DFT results

Ca2BeP2 (space group Pbcm) by r²SCAN+rVV10 => formation energy per atom -1.15 eV atom⁻¹
Fe2S (space group Pnma) by r²SCAN+rVV10 => site magnetic moment (max.) 3.10 Bohr magnetons, saturation magnetization 1.84 T, absolute DOS spin polarization at EF 99 %, ferromagnetic stabilization energy relative to the lowest competing magnetic order 34 meV per magnetic atom